{"compound": "bare MgO(100) surface", "system": "F atom (bonded to B) of intact adsorbed BF3, surface coverage 0.71 nm⁻²", "method": "r2SCAN+rVV10", "internuclear distance of the fluorine-boron bond [Å]": 1.38, "height h above the top non-H atom of the adsorbate-free slab [Å]": 2.3}